First-principles data

TM gives K4SeS5 in Cm an electron band mass of 0.58 m0.
DFT (PBEsol) predicts that K5AuBr4 in C2/m (remark: doubtful) has an electron band mass of 0.54 m0.
TASK predicts that Ba2SrB2O6 in No. 166 has an electron band mass of 0.63 m0.
vdW-DF-C09 predicts that CdZn2STe2 in No. 119 has an electron band mass of 0.09 m0.
r²SCAN+SOC predicts that CsSrGaCl6 in P312 has an electron band mass of 0.93 m0.
r2SCAN meta-GGA predicts that Li5PO in No. 123 has an electron band mass of 0.48 m0.
r²SCAN+D3(BJ) predicts that RbKP2F8 in No. 5 has an electron band mass of 1.61 m0.
r²SCAN+D3(BJ) gives AlGaSe2 (aluminum gallium selenide) in No. 8 (remark: doubtful) an electron band mass of 0.32 m0.
DFT (PBEsol) gives BeCd4Se5 in R3m an electron band mass of 0.08 m0.
DFT (PBEsol) gives Cs4CuBr3 in Cmmm an electron band mass of 0.60 m0.
DFT (PBEsol) predicts that Zr2TaNbO8F2 in P2 has an electron band mass of 1.55 m0.
LMBJ gives CdSbP in C2 an electron band mass of 0.25 m0.
mBJ gives CsBe4As3 in P4/mmm an electron band mass of 0.39 m0.
r2SCAN meta-GGA predicts that GaAl4Sb5 in I-4m2 has an electron band mass of 0.17 m0.
HSE06 hybrid DFT gives Ga7P4Sb3 in No. 160 (remark: doubtful: the gap is so narrow that the bands may be inverted) an electron band mass of 0.09 m0.
r2SCAN meta-GGA gives Cd2GeSiAsP3 in P1 (remark: doubtful) an electron band mass of 0.24 m0.
r²SCAN+D3(BJ) predicts that LiScI4 (lithium scandium iodide) in No. 10 (remark: doubtful) has an electron band mass of 1.01 m0.
r2SCAN meta-GGA gives Al5P2As2Sb in No. 44 an electron band mass of 0.36 m0.
MS0 gives In2AlGaTe4 (indium aluminum gallium telluride) in No. 8 an electron band mass of 0.38 m0.
DFT (PBEsol) predicts that CsAg2ScP2O8 in No. 164 has an electron band mass of 0.45 m0.
mBJ predicts that BaBi2O6 in P-31m has an electron band mass of 0.68 m0.
HISS+SOC gives Ga3AlP3N in R3m an electron band mass of 0.22 m0.
r2SCAN meta-GGA gives Na2Ag3Br5 (sodium silver bromide) in No. 12 an electron band mass of 0.27 m0.
r2SCAN meta-GGA gives BaSrPb intermetallic in No. 216 (remark: doubtful) an electron band mass of 0.15 m0.